DFT results

the gas-phase insertion Ta(CH3)3Cl2 + GeH2 → Ta(GeH2Cl)(CH3)3Cl by PW6B95-D3(BJ)//ωB97X-D3(BJ) (remark: the same calculation in ωB97M-V missed its lab check on transition metals' reaction enthalpies; the bond is only partly broken in the product) → reaction enthalpy at 298 K -116.8 kJ/mol
SiHCl$_{3}$ on Ni/Si-terminated NiSi(111) + 0.6 iPr-dad/nm² precoverage, 1.54 nm² cell, iPr-dad: 1,4-diisopropyl-1,4-diazabutadiene by optB88-vdW//rev-vdW-DF2 (remark: the same calculation in rev-vdW-DF2 missed its lab check on clean surfaces; the clean surface's cell may differ in width) → change in adsorption energy from the clean surface (positive if weaker) -0.15 eV
gas-phase addition Mo((CH3)3CN)2Cl2 + SiH4 → MoH(SiH3NC(CH3)3)((CH3)3CN)Cl2 by ωB97X-D3(BJ) → Hirshfeld charge on the Mo in the first reactant 0.70 e, Si-H distance (reacting bond in the second reactant) 1.48 Å, Si-H Mayer bond order (reacting bond in the second reactant) 0.96, Hirshfeld charge on the Si in the second reactant 0.29 e
bare RuAl(110), ordered monolayer of the alkyne C20H38 (R-C≡CH → RCC* + ½ H2, R = octadecyl) by r2SCAN+rVV10 on rev-vdW-DF2 geometries (remark: not checked against measurements; r2SCAN+rVV10's magnetism here may be an artefact; a small difference, which magnifies errors) → reaction energy per added molecule (on going from 3.19 to 3.99 per nm², negative if favourable) -4.4 eV, reaction energy per added molecule (on going from 3.99 to 5.32 per nm², negative if favourable) -3.1 eV
isolated Ir adatom on Os(0001) at an A step (square microfacet) by transition-state theory on RPBE with r2SCAN+rVV10's prefactor (remark: the same calculation in r2SCAN+rVV10 missed its lab check on barriers) → rate per path of descending the step by a hop (25 °C) 110 s⁻¹, rate per path of descending the step by a hop (100 °C) 13000 s⁻¹, rate per path of descending the step by a hop (250 °C) 3.1e+06 s⁻¹, rate per path of descending the step by a hop (400 °C) 6.4e+07 s⁻¹
zinc-blende ZnS, vacancy on the zinc sublattice, charge -2, atom: S with 3 Zn at 2.26 Å, 2.2 Å from the defect by PBEsol ΔSCF on r2SCAN geometries (remark: such values missed their lab check, which had only other elements) → core-level S 2p binding-energy shift (relative to the perfect crystal) -1.51 eV
baddeleyite (zirconium dioxide), niobium-for-zirconium substitution, charge -1, spin 1, about C1 symmetry, nucleus: Zr with 7 O at 2.07 to 2.26 Å, 3.43 Å from the atom with the most spin by DFT-HSE06 (remark: hardly checked against measurements for such a metal; the isotropic part lacks core polarization) → axial ⁹¹Zr hyperfine coupling b (A∥ = a + 2b) 0.21 MHz
a-InZnO (In:Zn = 1:3), Zn atom (bonded to 4 O at 1.96 to 2.09 Å), quenched, defect-free, sample ID 5 by LAK on r2SCAN geometries (remark: such values missed their lab check; a learned potential made the glass) → quadrupole coupling C_Q of ⁶⁷Zn 18.9 MHz
interstitial Zr inside the layer in free-standing monolayer ZrNCl (β) by r2SCAN+rVV10+SOC (remark: such values missed their lab check) → transition level above valence band (+2/+1) 1.27 eV, transition level below conduction band (+2/+1) 0.92 eV, transition level relative to the vacuum level (+2/+1) -5.68 eV
Si2N2O in Cmc21, Cr migration by the interstitial mechanism, path: the lowest for long-range travel along one line, charge +2 by DFT-HSE06 (remark: a rival form or path lies close; the supercell may bias an open shell's anisotropy; not checked against measurements) → slope of the migration barrier with tensile biaxial strain in the (001) plane -28 meV/%, slope of the migration barrier with tensile strain under uniaxial stress along [100] -11 meV/%
monoclinic hafnia, yttrium-for-hafnium substitution paired with a tin-for-hafnium substitution, charge 0, spin 1/2, about C1 symmetry, nucleus: Hf with 7 O at 2.00 to 2.32 Å, 2.16 Å from the atom with the most spin by DFT-HSE06 (remark: the isotropic part lacks core polarization) → isotropic ¹⁷⁷Hf hyperfine coupling a -24.7 MHz, axial ¹⁷⁷Hf hyperfine coupling b (A∥ = a + 2b) 1.03 MHz
aluminum nitride in P6$_{3}$mc, no. 186, ordered alloy with tellurium at a site fraction x = 1/8 on the nitrogen sublattice, wurtzite-type, uncharged Al$_{8}$N$_{7}$Te cell in space group P3m1, [0001] tensile loading with all other stresses relaxed to zero by RPBE (remark: the structure may change to another form before the highest stress) → true tensile stress (at 20.3% tensile strain) 19.7 GPa, true tensile stress (at 21.6% tensile strain) 18.4 GPa